formula & symmetry & case & method & result \\
\hline
sodium holmium sulfide NaHoS2 & No. 166 & carriers: electrons & PBEsol, with HSE06's band energies & mobility of electrons along the most favourable axis, calculated with full matrix elements 61 cm²/(V s); electron mobility perpendicular to the c axis in a tetragonal, trigonal or hexagonal crystal 61 cm²/(V s); mobility of electrons parallel to the crystallographic c axis 45 cm²/(V s); product of the electron mobility and the 3/2 power of the relative DOS effective mass 81 cm²/(V s); τm (electrons) 16 fs; abs(S) at ne = 10¹⁸ cm⁻³ (same model) 490 μV K⁻¹ \\
Cd2InAsS2 & No. 44 & carriers: electrons & PBEsol, with HSE06's band energies & mobility of electrons along the most favourable axis, calculated with full matrix elements 1500 cm²/(V s); product of the electron mobility and the 3/2 power of the relative DOS effective mass 52 cm²/(V s); τm (electrons) 94 fs; abs(S) at ne = 10¹⁸ cm⁻³ (same model) 190 μV K⁻¹; percentage of n-type resistivity due to acoustic-phonon scattering, rounded to the nearest 5% 0.00 %; conduction-band density-of-states mass from the HSE06 band structure 0.11 m_e \\
GaGeO2N & No. 12 & carriers: electrons & PBEsol, with HSE06's band energies & mobility of electrons along the most favourable axis, calculated with full matrix elements 600 cm²/(V s); product of the electron mobility and the 3/2 power of the relative DOS effective mass 72 cm²/(V s); τm (electrons) 81 fs; abs(S) at ne = 10¹⁸ cm⁻³ (same model) 270 μV K⁻¹; percentage of n-type resistivity due to acoustic-phonon scattering, rounded to the nearest 5% 5 %; conduction-band density-of-states mass from the HSE06 band structure 0.26 m_e \\
normal spinel MgGa2O4 & - & carriers: electrons & PBEsol, with HSE06's band energies & mobility of electrons along the most favourable axis, calculated with full matrix elements 340 cm²/(V s); product of the electron mobility and the 3/2 power of the relative DOS effective mass 58 cm²/(V s); τm (electrons) 61 fs; abs(S) at ne = 10¹⁸ cm⁻³ (same model) 290 μV K⁻¹; percentage of n-type resistivity due to acoustic-phonon scattering, rounded to the nearest 5% 0.00 %; conduction-band density-of-states mass from the HSE06 band structure 0.31 m_e \\